monoclinic Ta2W2Mo3 [C2/m, no. 12], (110) facet, 4.4 Å film; PBEsol; γ_surf 3.38 J/m^2
2H-Ag, (0001) facet, 14.5 Å film; EAM (force field); γ_surf 0.91 J/m^2; vs experimental value: Ag (Fm-3m): mean surface energy = 1.12 J/m² (at the melting point)
orthorhombic SnS [Pnma, no. 62], (010) facet, 8.0 Å film; PBE; γ_surf 0.33 J/m^2
NiAs-type SnCu [P63/mmc], (10-10) surface, 14.2 Å film; r2SCAN (remark: doubtful: it includes the strain energy of another functional's geometry); γ_surf 0.88 J/m^2